CH3CHCH2N(CH3)CH3* → CH3CHCH2* + N(CH3)2* on Al-terminated θ-CuAl2(001) was studied in optB88-vdW//rev-vdW-DF2 (remark: not checked against measurements), where its reaction energy relative to isolated adsorbed species, without coadsorbate interactions equals -0.35 eV.
The band of the bend of AsH bonded to Al and C (the higher in wavenumber of 2 such; one mode per cell) at the reacting site after the step AsH2C(CH3)3(g) → AsHC(CH3)3* + H* (at two bonded surface atoms (bare Al and bare As)) on clean AlAs(110) (1.4 nm² cell) was studied in DFT (PBEsol) (remark: not checked against measurements; the product may have lower forms; rough, from few k-points), where its IIR per cell (in-plane, x + y) equals 33 km/mol.